TaSnS₂Se₂, sheet / WC / work function φ: 5.46 eV
LaI2, sheet, +0.8% biaxial strain in its plane / DFT (r2SCAN) / work function φ: 3.82 eV
FeCrO₄, sheet, in-plane uniaxial ε = +3%, ⊥ shortest lattice translation / DFT-PBEsol / work function φ: 7.04 eV
CoC₂N₂S₂, sheet, biaxial strain ε_∥ = +3% / rSCAN / work function φ: 4.97 eV
GeSc2SeTe3, sheet / rev-vdW-DF2 (remark: doubtful) / work function φ: 4.87 eV
WPt2Se6, sheet / RPBE / work function φ: 4.38 eV
C, sheet / PW91 / work function φ: 4.31 eV
ZrTe₅, sheet / WC / work function φ: 4.42 eV
HfZrSn2Se8, sheet / DFT-PBE (remark: doubtful) / work function φ: 5.79 eV
HfSnS₂Te₂, sheet, in-plane uniaxial ε = -3%, ⊥ shortest lattice translation / DFT-PBE (remark: doubtful) / work function φ: 5.16 eV
NdLaBr₄, sheet, biaxial strain ε_∥ = +3% / DFT-PBEsol / work function φ: 3.87 eV
VWS₂Se₂, sheet, in-plane uniaxial ε = +2%, ⊥ shortest lattice translation / DFT-PBE (remark: doubtful) / work function φ: 5.81 eV